Calculated properties

Q: What does MACE-MPA-0 (machine-learned potential) give for ordered SrAl0.25Ga0.75SiH [P3m1]?
A: The lowest optical phonon frequency at Γ (imaginary shown as negative) is 89.47 1/cm.

Task: estimate the PET-MAD-S 1.6 (machine-learned potential) result for Sc5N4P [I4/m].
Answer: lowest optical phonon frequency at Γ (imaginary shown as negative) 135.1 1/cm

Q: What does SevenNet-l3i5 (machine-learned potential) give for Ge1 Hf1 O4 [I41md]?
A: The lowest optical phonon frequency at Γ (imaginary shown as negative) is 88.79 1/cm.

Q: What does PET-OMat-S (machine-learned potential) give for NaYVO4 [I4mm]?
A: The lowest optical phonon frequency at Γ (imaginary shown as negative) is -82.76 1/cm.